First-principles data

Crystal & Space group & System & Functional & Remark & Result & experiment \\
\hline
MnVP₂ & P3̄m1, #164 & - & PBE & - & density 5.299 g/cm³; mean distance to the nearest neighbour 2.349 Å; lattice constant a 3.205 Å; lattice constant c 5.911 Å; mean distance from the P site to its 6 nearest neighbours 2.369 Å & - \\
wurtzite GaSb & P63mc & - & PBE & - & density 5.327 g/cm³; mean distance to the nearest neighbour 2.684 Å; lattice constant a 4.373 Å; lattice constant c 7.210 Å; mean distance from the Ga site to its 4 nearest neighbours 2.686 Å & GaSb (zincblende, F-43m): density 5610 kg/m³ (298 K) \\
TiMoSe₂Te₂ & P6̄m2, #187 & - & PBE+D3(BJ) & - & density 6.941 g/cm³; mean distance to the nearest neighbour 2.645 Å; lattice constant a 3.404 Å; lattice constant c 13.28 Å; mean distance from the Ti site to its 6 nearest neighbours 2.735 Å & - \\
Al & - & starting from cubic close packing & PBE & - & density 2.722 g/cm³; mean distance to the nearest neighbour 2.855 Å; lattice constant a 4.038 Å; shortest distance from Al to another atom 2.855 Å & density 2.7 g/cm³ (cubic, 293 K), a = 4.05 Å (fcc, 298 K, X-ray diffraction) \\
TaVNb₂O₁₀ & Cm, #8 & external pressure of 2.5 GPa & r2SCAN & - & density 5.297 g/cm³; mean distance to the nearest neighbour 1.846 Å; change in volume -2.570 % & - \\
Ba₂SnPbO₆ & P4/mmm, #123 & - & PBE & - & density 7.461 g/cm³; mean distance to the nearest neighbour 2.281 Å; lattice constant a 6.030 Å; lattice constant c 4.264 Å; mean distance from the Sn site to its 6 nearest neighbours 2.095 Å & - \\
Ru2CoPdSi8 & P4mm & - & PBE & - & density 5.537 g/cm³; mean distance to the nearest neighbour 2.402 Å; lattice constant a 3.821 Å; lattice constant c 12.16 Å; mean distance from the Pd site to its 8 nearest neighbours 2.525 Å & - \\
CoNiGe₂ & P2₁, #4 & - & PBEsol & - & density 8.925 g/cm³; mean distance to the nearest neighbour 2.386 Å; lattice constant a 4.602 Å; lattice constant b 4.614 Å; lattice constant c 4.607 Å; β of the conventional cell 90.21 ° & - \\
beta-SiC & - & - & PBE+D3(BJ) & - & density 3.238 g/cm³; mean distance to the nearest neighbour 1.883 Å; lattice constant a 4.349 Å; shortest distance from Si to another atom 1.883 Å & density 3.22 g/cm³ (β, X-ray density), a = 4.348 Å (cubic) \\
TiBi & Fm3̄m, #225 & - & PBEsol & - & density 9.300 g/cm³; mean distance to the nearest neighbour 2.841 Å; lattice constant a 5.682 Å; mean distance from the Ti site to its 6 nearest neighbours 2.841 Å & - \\
rhombohedral Ba₂BiTaO₆ & - & - & PBE & - & density 7.831 g/cm³; mean distance to the nearest neighbour 2.190 Å; lattice constant a 6.141 Å; lattice constant c 14.82 Å; shortest distance from Bi to another atom 2.367 Å & - \\
CoZnO₂ & R3̄m, #166 & R3̄m starting geometry & PBE & not the ground state & density 6.584 g/cm³; mean distance to the nearest neighbour 2.145 Å; lattice constant a 2.989 Å; lattice constant c 15.29 Å; shortest distance from Co to another atom 2.145 Å & - \\